Q: What does r²SCAN give for the (021) surface of Ti3SnC (Cmcm)?
A: The surface energy σ is 2.02 J/m².

Task: estimate the r²SCAN+rVV10 result for a monoclinic BeGeAsP(110) slab (Cc).
Answer: surface energy σ 1.22 J/m²

Task: estimate the r²SCAN+U result for a rhombohedral SrNi2As2O8(0001) slab (R-3).
Answer: surface energy σ 0.50 J/m²

Task: estimate the r²SCAN result for the (201) surface of Ac2S3 (Pnma).
Answer: surface energy σ 0.68 J/m²